Simulation summary

| crystal | space group | case | theory | remark | result |
|---|---|---|---|---|---|
| MoP | P-6m2, #187 | unsupported nanowire of diameter 0.92 nm with its axis along [10-10], made, 26 atoms per repeat, as Mo13P13, 300 K, current along the wire, by projection on atomic spheres | r2SCAN meta-GGA | magnetic here, unlike the bulk, perhaps spuriously; functionals differ widely on its moments; very sensitive to the Fermi level | proportion of the total ballistic conductance G_bal on atoms with reduced coordination 77.0 % |
| Au | Fm-3m, #225 | freestanding 2.38-nm-thick (111)-oriented thin film, 10 atomic layers, 300 K, current along [10-1], by projection on atomic spheres | r2SCAN meta-GGA | - | G_layer/G_total (ballistic, layer 1 from the top) 10.6 %; G_layer/G_total (ballistic, layer 2 from the top) 9.7 %; G_layer/G_total (ballistic, layer 3 from the top) 9.9 %; G_layer/G_total (ballistic, layer 4 from the top) 9.8 %; G_layer/G_total (ballistic, layer 5 from the top) 9.9 % |
| TiN | Fm-3m | free-standing 0.96 nm diameter [100] nanowire, 32 atoms per repeat, as Ti16N16, 300 K, current along the wire, by projection on atomic spheres | r2SCAN meta-GGA | magnetic here, unlike the bulk, perhaps spuriously; its moments gain little, and may vanish with more k-points | proportion of the total ballistic conductance G_bal on atoms with reduced coordination 70.0 % |
| NiAl | Pm-3m, #221 | freestanding 2.23-nm-thick (110)-oriented thin film, 11 atomic layers, 300 K, current along [001], by projection on atomic spheres | r2SCAN meta-GGA | - | fraction of the ballistic conductance carried by layer 1 from the top (Al/Ni) 10.9 %; fraction of the ballistic conductance carried by layer 2 from the top (Al/Ni) 8.9 %; fraction of the ballistic conductance carried by layer 3 from the top (Al/Ni) 9.1 %; fraction of the ballistic conductance carried by layer 4 from the top (Al/Ni) 8.5 %; fraction of the ballistic conductance carried by layer 5 from the top (Al/Ni) 8.3 %; fraction of the ballistic conductance carried by layer 6 from the top (Al/Ni) 8.6 % |
| MoSi2 | I4/mmm, #139 | freestanding 1.17-nm-thick (001)-oriented thin film, 9 atomic layers, both faces Si-terminated and cut 1.29 Å above the next Mo layer, with 9.7 O atoms/nm² adsorbed in an ordered layer on the top face, 300 K, current along [010], by projection on atomic spheres | r2SCAN meta-GGA | partly reconstructed from the ideal cut | proportion of the total ballistic conductance G_bal in atomic plane 6 from the top (a plane of silicon) 1.0 %; proportion of the total ballistic conductance G_bal in atomic plane 7 from the top (a plane of silicon) 0.7 %; proportion of the total ballistic conductance G_bal in atomic plane 8 from the top (a plane of molybdenum) 28.2 %; proportion of the total ballistic conductance G_bal in atomic plane 9 from the top (a plane of silicon) 9.2 % |
| Nb | Im-3m, #229 | freestanding 2.99-nm-thick (100)-oriented thin film, 18 atomic layers, 300 K, current along [001], by projection on atomic spheres | r2SCAN meta-GGA | - | G_layer/G_total (ballistic, layer 1 from the top) 4.3 %; G_layer/G_total (ballistic, layer 2 from the top) 3.4 %; G_layer/G_total (ballistic, layer 3 from the top) 4.6 %; G_layer/G_total (ballistic, layer 4 from the top) 5.9 %; G_layer/G_total (ballistic, layer 5 from the top) 5.9 %; G_layer/G_total (ballistic, layer 6 from the top) 6.4 % |
| CuAl2 | I4/mcm, #140 | freestanding 0.99-nm-thick (110)-oriented thin film, 9 atomic layers, both faces Al-terminated and cut 1.35 Å above the next Al layer, with 4.9 H atoms/nm² adsorbed in an ordered layer on the top face, 300 K, current along [001], by projection on atomic spheres | r2SCAN meta-GGA | - | proportion of the total ballistic conductance G_bal in atomic plane 6 from the top (a plane of aluminum) 5.0 %; proportion of the total ballistic conductance G_bal in atomic plane 7 from the top (a plane of copper) 27.6 %; proportion of the total ballistic conductance G_bal in atomic plane 8 from the top (a plane of aluminum) 4.6 %; proportion of the total ballistic conductance G_bal in atomic plane 9 from the top (a plane of aluminum) 11.1 % |
| IrAl | Pm-3m | free-standing 0.64 nm thick (110) film, 3 atomic layers, with 7.9 Cl atoms/nm² adsorbed in an ordered layer on the top face, 300 K, current along [001], by projection on atomic spheres | r2SCAN meta-GGA | the adsorbed atoms are so close that they probably repel and overlap | fraction of the ballistic conductance carried by the adsorbed Cl atoms 3.3 %; fraction of the ballistic conductance carried by layer 1 from the top (Al/Ir) 27.4 %; fraction of the ballistic conductance carried by layer 2 from the top (Al/Ir) 29.4 %; fraction of the ballistic conductance carried by layer 3 from the top (Al/Ir) 39.9 % |
| Al | Fm-3m | free-standing 0.95 nm diameter [111] nanowire, 31 atoms per repeat, 300 K, current along the wire, by projection on atomic spheres | r2SCAN meta-GGA | - | proportion of the total ballistic conductance G_bal on atoms with reduced coordination 77.0 % |
| Cu | Fm-3m, #225 | freestanding 5.06-nm-thick (110)-oriented thin film, 40 atomic layers, 300 K, current along [1-10], by projection on atomic spheres | r2SCAN meta-GGA | - | G_layer/G_total (ballistic, layer 1 from the top) 2.3 %; G_layer/G_total (ballistic, layer 2 from the top) 2.5 %; G_layer/G_total (ballistic, layer 3 from the top) 2.5 %; G_layer/G_total (ballistic, layer 4 from the top) 2.4 %; G_layer/G_total (ballistic, layer 5 from the top) 2.6 %; G_layer/G_total (ballistic, layer 6 from the top) 2.5 % |
| W | Im-3m | free-standing 0.67 nm thick (110) film, 3 atomic layers, with 7 Cl atoms/nm² adsorbed in an ordered layer on the top face, 300 K, current along [1-1-1], by projection on atomic spheres | r2SCAN meta-GGA | the adsorbed atoms are so close that they probably repel and overlap | fraction of the ballistic conductance carried by the adsorbed Cl atoms 3.1 %; G_layer/G_total (ballistic, layer 1 from the top) 35.3 %; G_layer/G_total (ballistic, layer 2 from the top) 19.6 %; G_layer/G_total (ballistic, layer 3 from the top) 41.9 % |
| RuAl | Pm-3m, #221 | freestanding 2.95-nm-thick (110)-oriented thin film, 14 atomic layers, with 7.9 O atoms/nm² adsorbed in an ordered layer on the top face, 300 K, current along [001], by projection on atomic spheres | r2SCAN meta-GGA | magnetic here, unlike the bulk, perhaps spuriously; functionals differ widely on its moments | fraction of the ballistic conductance carried by layer 12 from the top (Al/Ru) 7.0 %; fraction of the ballistic conductance carried by layer 13 from the top (Al/Ru) 7.0 %; fraction of the ballistic conductance carried by layer 14 from the top (Al/Ru) 7.6 % |